Calculated properties

Formula & Space group & Case & Functional & Remark & ΔP_min, lowest principal value of the transition-state elastic dipole tensor less the orientational average of the ground-state one (P > 0 for expansion) [eV] & ΔP2 (ΔP1 ≤ ΔP2 ≤ ΔP3), principal values of the saddle-point elastic dipole minus the orientation-averaged ground-state dipole, positive = expansive [eV] & Largest principal value of the saddle-point elastic dipole tensor relative to the orientationally averaged ground-state dipole tensor (positive for lattice expansion) [eV] \\
\hline
α-quartz germania & No. 152 & interstitial Hf (Hf_i) diffusion, path: the lowest for long-range travel along one line, charge +4 & HSE06 hybrid DFT & a rival form or path lies close; not checked against measurements & -4.2 & 2.0 & 6.6 \\
monoclinic zirconium dioxide & - & interstitial Ta (Ta_i) diffusion, path: the lowest for long-range travel along one line, charge +2 & r2SCAN meta-GGA & a rival form or path lies close; the supercell may bias an open shell's anisotropy; not checked against measurements & -9.3 & 5.6 & 17.5 \\
titanium mononitride & - & migration of the Ni_Ti–V_Ti pair, path: the lowest for long-range travel & r2SCAN meta-GGA & not checked against measurements & -0.5 & 8.3 & 18.9 \\
anatase titania & No. 141 & interstitial Cr (Cr_i) diffusion, path: the lowest for long-range travel, charge +3 & HSE06 hybrid DFT & a rival form or path lies close; the supercell may bias an open shell's anisotropy; not checked against measurements & -9.3 & -1.9 & 4.8 \\
cubic diamond (carbon) & - & interstitial Mo (Mo_i) diffusion, path: the lowest for long-range travel, charge 0 & HSE06 hybrid DFT & the same calculation in r2SCAN missed its lab check & -24.8 & 7.9 & 29.2 \\
zirconium orthosilicate & No. 141 & interstitial Mn (Mn_i) diffusion, path: the lowest for long-range travel along one line, charge 0 & DFT (PBEsol) & not a true saddle in this method; the supercell may bias an open shell's anisotropy; an unconfirmed saddle; not checked against measurements & -4.0 & 0.5 & 2.0 \\
gold & - & migration of the Mo_Au–V_Au pair, path: the lowest for long-range travel & r2SCAN meta-GGA & the same calculation in PBEsol missed its lab check & 1.0 & 2.6 & 8.0 \\